First-principles data

We ran PBEsol on AlH3 (R-3c) (at 5 GPa) and found that its orientationally averaged effective hole mass (harmonic average) is 0.896 m₀. We ran PBEsol on GaScY₂O₆ (R3̄) (remark: doubtful) and found that its orientationally averaged effective hole mass (harmonic average) is 1.463 m₀. When alpha-CF₄ (C2/c) (pressurized to 0.5 GPa) is calculated with r2SCAN+D3(BJ) (remark: doubtful: two programs disagree under rVV10), the orientationally averaged effective hole mass (harmonic average) is 7.525 m₀. We ran r2SCAN on GaAgS₂ (R3̄m) and found that its orientationally averaged effective hole mass (harmonic average) is 0.580 m₀. We ran TASK on SrKSb (P4/nmm) (remark: doubtful) and found that its orientationally averaged effective hole mass (harmonic average) is 1.411 m₀. We ran HSE06 on SnAg₃F₇ (R3m) (remark: doubtful) and found that its orientationally averaged effective hole mass (harmonic average) is 3.760 m₀. When orthorhombic HgO (+1.5% strain along the [100] axis, no transverse cell relaxation) is calculated with r2SCAN+rVV10 (remark: doubtful), the orientationally averaged effective hole mass (harmonic average) is 1.238 m₀. We ran PBEsol on TaCu₃S₃Te (R3m) (-1% uniaxial deformation along [11̄00]) and found that its orientationally averaged effective hole mass (harmonic average) is 0.569 m₀, its ΔE vs. the undeformed cell is 0.446 meV atom⁻¹ and its applied uniaxial stress (σ > 0 for tension) is -0.608 GPa. When ScLu₃Ca₂O₈ (Cm) is calculated with PBEsol (remark: doubtful), the orientationally averaged effective hole mass (harmonic average) is 1.339 m₀. When NaInSe2 (I-42d) (on the lattice of NaInS2) is calculated with r2SCAN, the orientationally averaged effective hole mass (harmonic average) is 0.525 m₀. We ran mBEEF on CsBe4As3 (P4/mmm) (-3% uniaxial strain along [001]) and found that its orientationally averaged effective hole mass (harmonic average) is 0.284 m₀, its ΔE vs. the undeformed cell is 3.991 meV atom⁻¹ and its applied uniaxial stress (σ > 0 for tension) is -2.193 GPa. When HAlSO₅ (C2/c) is calculated with PBEsol+D3(BJ), the orientationally averaged effective hole mass (harmonic average) is 2.232 m₀. When C₂ClNO (P1̄) is calculated with rev-vdW-DF2 (remark: doubtful), the orientationally averaged effective hole mass (harmonic average) is 4.233 m₀. When Pb₂SnSTe₂ (P3̄m1) is calculated with r2SCAN, the orientationally averaged effective hole mass (harmonic average) is 0.106 m₀. We ran BLYP on Tl2VSCl5 (I4mm) and found that its orientationally averaged effective hole mass (harmonic average) is 2.258 m₀. We ran r2SCAN+D3(BJ)+SOC on C₁₀H₆Se₂ (P1̄) (using the C₁₀H₆S₂ cell parameters) and found that its orientationally averaged effective hole mass (harmonic average) is 2.138 m₀. We ran rev-vdW-DF2 on Mo₂WSe₄Te₂ (P3m1) and found that its orientationally averaged effective hole mass (harmonic average) is 0.769 m₀. When YNbO4 (P-4m2) is calculated with PBEsol, the orientationally averaged effective hole mass (harmonic average) is 1.368 m₀. We ran PBEsol+D3 on C₂H₉N₄O₄P (Cc) (remark: doubtful) and found that its orientationally averaged effective hole mass (harmonic average) is 5.234 m₀. When Be2Si2P3As (C2) is calculated with r2SCAN, the orientationally averaged effective hole mass (harmonic average) is 0.284 m₀, the G_VRH is 73.32 GPa, the Young's modulus (Voigt–Reuss–Hill average) is 175.3 GPa, the ν (Hill average) is 0.195 and the aggregate compressional wave velocity V_P is 8.145 km/s. We ran r2SCAN on TlZnN₃O₆ (R3) (remark: doubtful) and found that its orientationally averaged effective hole mass (harmonic average) is 1.549 m₀. When YHCl₂ (P6₃/mmc) (+1% uniaxial deformation along [11̄00]) is calculated with rVV10, the orientationally averaged effective hole mass (harmonic average) is 1.535 m₀, the ΔE vs. the undeformed cell is 0.610 meV atom⁻¹ and the applied uniaxial stress (σ > 0 for tension) is 0.987 GPa. When ordered PbS₀.₂Te₀.₈ (R3̄m) is calculated with MS2, the orientationally averaged effective hole mass (harmonic average) is 0.108 m₀. When Sc₂GeS₄ (Fd3̄m) is calculated with mBJ, the orientationally averaged effective hole mass (harmonic average) is 0.553 m₀.